Compound & Symmetry & Theory & Result \\
\hline
MoO$_3$ (molybdenum(VI) oxide) & P2$_1$3, cubic & a learned potential, on slabs that it relaxed and DFT didn't & mean surface energy γ of the equilibrium morphology (slabs relaxed by ML force field, not by DFT) 0.46 J/m^2; relative area of the predominant {hkl} family on the equilibrium crystal shape (ECS), from MLIP-optimized slabs without DFT reoptimization 45 %; flatness of the Wulff construction from slabs optimized with a machine-learned interatomic potential and not with DFT 1; Wulff shape elongation (MLIP-relaxed slabs, no DFT relaxation) 1; sphericity Ψ of the Wulff construction from slabs optimized with a machine-learned interatomic potential and not with DFT 0.92 \\
Al$_2$Th$_3$C & I4/mmm, tetragonal & r2SCAN & total magnetic moment per atom 0.0 μB per atom \\
Ba(O$_2$)$_2$ (barium superoxide) & Immm, orthorhombic & r²SCAN+rVV10 & crystal density 4.08 g cm⁻³; E$_{compound}$ − E$_{competing}$ phases 92 meV per atom; E$_{coh}$ 3.96 eV per atom; density of states at the Fermi energy 0.29 per eV per atom \\
Ta$_6$Ba$_4$O$_{19}$ & I23, cubic & r²SCANh & atomic volume 15 Å3/atom \\